With PBE, we obtain for NaSr2O6I (No. 225) an effective mass of electrons of 0.48 m0.

With PBEsol, we obtain for Zn2PI (No. 156) a lowest ω_opt(Γ) (< 0 if imaginary) of 46.57 cm⁻¹.

With PBEsol, we obtain for Ba3ZrTi2O9 (No. 38) ((001) biaxial strain, ε = +1%) (remark: doubtful) a reciprocal of the direction-averaged inverse hole effective mass of 1.378 m0.

With HSE06@PBE, we obtain for AuBiCl4 (No. 65) (1.5 GPa) a computed lowest direct band-gap energy E_dir of 2.007 eV.

With rev-vdW-DF2, we obtain for a sheet of MoS2 (+1% biaxial strain in its plane) an elastic strain energy of 3.112 meV atom⁻¹ and an average in-plane stress (tensile positive) of 1.680 N/m.

With PBE+D3(BJ), we obtain for PbSnP2 (No. 160) a formation energy per atom of 0.1 eV atom⁻¹.

Calculations on MgCdZnS3 (No. 156) ((0001) biaxial strain, ε = +2.4%) with r2SCAN+D3(BJ) yield a reciprocal of the direction-averaged inverse hole effective mass of 0.566 m0.

With PBE, we obtain for Ti2CSi (No. 166) a volume of 13 Å³ per atom.